Computed values

| compound | symmetry | case | method | remark | result |
|---|---|---|---|---|---|
| Mo3 S2 Se6 W1 | Cm | under biaxial strain of -1.5% in the (100) plane | r2SCAN+D3(BJ) | - | hole conductivity effective mass (directional harmonic mean) 1.035 m0; strain energy per atom 7.084 meV/atom; mean in-plane stress (negative in compression) -3.874 GPa |
| Cs2 Pb1 Se3 | C2/m | pressurized to 1.5 GPa | WC | doubtful: the gap is so narrow that the bands may be inverted | hole conductivity effective mass (directional harmonic mean) 0.522 m0 |
| Al1 Ga1 O3 | R3 | under biaxial strain of +1% in the (0001) plane | PBEsol | - | hole conductivity effective mass (directional harmonic mean) 1.596 m0; strain energy per atom 2.748 meV/atom; mean in-plane stress (negative in compression) 4.821 GPa |
| Ba2 O6 Sn1 Ti1 | P4/mmm | - | SCAN | doubtful | hole conductivity effective mass (directional harmonic mean) 1.162 m0 |
| Al2 As1 Bi1 | P3m1 | - | mBJ | doubtful: the gap is so narrow that the bands may be inverted | hole conductivity effective mass (directional harmonic mean) 0.160 m0 |
| Al4SeS3 | P3m1 | on the lattice of Ga4SeS3 | r²SCAN | - | hole conductivity effective mass (directional harmonic mean) 0.535 m0 |
| La1 Nb1 O6 Pb2 | Fm-3m | - | PBE+rVV10L | - | hole conductivity effective mass (directional harmonic mean) 0.548 m0 |
| Bi1 Sb1 Se1 Te2 | - | two-dimensional (2D) nanosheet, uniaxial strain ε_xx = +1.5%, x ∥ shortest lattice vector | PBEsol | - | hole conductivity effective mass (directional harmonic mean) 0.899 m0; strain energy per atom 1.306 meV/atom; uniaxial membrane stress (negative in compression) 0.910 N/m |
| ordered Ge0.25Si0.75O2 | C2/m | under biaxial strain of +1% in the (100) plane | revPBE+D3(BJ) | - | hole conductivity effective mass (directional harmonic mean) 1.260 m0 |
| ordered Hf0.5Ti0.5O2 | P2/c | - | PBE | doubtful | hole conductivity effective mass (directional harmonic mean) 1.809 m0 |
| Bi1 O4 P1 S4 Ta2 | Cm | - | PBEsol | - | hole conductivity effective mass (directional harmonic mean) 1.571 m0 |
| Li2CdZnF6 | R3 | - | PBE | doubtful | hole conductivity effective mass (directional harmonic mean) 3.391 m0 |
| WMoS4 | R3m | +1.5% uniaxial strain along [1-100] | GFN1-xTB (tight binding) | doubtful: it relaxed to a cell whose proportions differ from the given one's by over 8% | hole conductivity effective mass (directional harmonic mean) 0.640 m0; strain energy per atom 1.914 meV/atom; σ_uniaxial (tensile > 0) 2.376 GPa |
| Ca4 Hf1 N4 | P-1 | under biaxial strain of +1% in the (100) plane | PBEsol | - | hole conductivity effective mass (directional harmonic mean) 2.233 m0; strain energy per atom 1.597 meV/atom; mean in-plane stress (negative in compression) 1.642 GPa |
| O3 Sn1 Zr1 | Pm-3m | at the lattice parameters of PbZrO3 | PBEsol | - | hole conductivity effective mass (directional harmonic mean) 0.382 m0; arithmetic mean of the Voigt and Reuss shear moduli 75.72 GPa; VRH-averaged elastic modulus E 197.0 GPa; elastic modulus C11 316.1 GPa; elastic modulus C12 89.51 GPa |
| ordered W0.75Mo0.25S2 | Imm2 | under biaxial strain of +1.5% in the (010) plane | GFN1-xTB (tight binding) | - | hole conductivity effective mass (directional harmonic mean) 0.782 m0; strain energy per atom 5.290 meV/atom; mean in-plane stress (negative in compression) 3.206 GPa |
| cubic strontium titanate | - | - | WC | doubtful | hole conductivity effective mass (directional harmonic mean) 1.118 m0 |
| yttrium niobate (YNbO4) | P-4m2 | pressurized to 4 GPa | PBEsol | - | hole conductivity effective mass (directional harmonic mean) 1.327 m0 |
| Br6 Cs1 Li4 Rb1 | C2/m | - | PBE | - | hole conductivity effective mass (directional harmonic mean) 0.987 m0 |
| Pb4 S1 Se1 Te2 | P4/mmm | - | r²SCAN | - | hole conductivity effective mass (directional harmonic mean) 0.106 m0 |
| ordered InSe0.5S0.5 | - | two-dimensional (2D) nanosheet, uniaxial ΔL/L_0 = +1% along the in-plane direction orthogonal to a shortest lattice vector | PBEsol+D3 | doubtful | hole conductivity effective mass (directional harmonic mean) 2.988 m0 |
| GeSiO4 | Cc | - | PBEsol | doubtful | hole conductivity effective mass (directional harmonic mean) 9.074 m0 |
| tantalum pentoxide (Ta2O5) | Pmmn | under biaxial strain of +0.5% in the (100) plane | PBE | - | hole conductivity effective mass (directional harmonic mean) 2.177 m0 |
| ordered Sc0.75In0.25N | Cmmm | under biaxial strain of -2.4% in the (001) plane | LDA | - | hole conductivity effective mass (directional harmonic mean) 0.358 m0; strain energy per atom 19.59 meV/atom; mean in-plane stress (negative in compression) -12.17 GPa |
| Cs1 In1 O2 | P63/mmc | - | r2SCAN+D4 | - | hole conductivity effective mass (directional harmonic mean) 0.979 m0 |
| Al1 As5 Ga6 P2 | R3m | ε_[0001] = -1%, uniaxial | r²SCAN | - | hole conductivity effective mass (directional harmonic mean) 0.184 m0; strain energy per atom 1.098 meV/atom; σ_uniaxial (tensile > 0) -1.515 GPa |
| Al1 As6 Ga5 | P-4m2 | pressurized to 6 GPa | PBEsol | - | hole conductivity effective mass (directional harmonic mean) 0.145 m0 |
| GeSi5 | Pm | +1.2% shear strain between [010] and [001] | PBE | - | hole conductivity effective mass (directional harmonic mean) 0.202 m0 |
| B4 N3 P1 | R-3m | strained +1.5% in shear between [1-100] and [11-20] | LDA | doubtful | hole conductivity effective mass (directional harmonic mean) 1.020 m0 |
| Y3LuO6 | R3 | - | PBE | doubtful | hole conductivity effective mass (directional harmonic mean) 2.235 m0 |
| SnGeO4 | P-421m | - | PBEsol | - | hole conductivity effective mass (directional harmonic mean) 1.424 m0 |
| silver metaphosphate (AgPO3) | R3m | - | rev-vdW-DF2 | - | hole conductivity effective mass (directional harmonic mean) 2.630 m0 |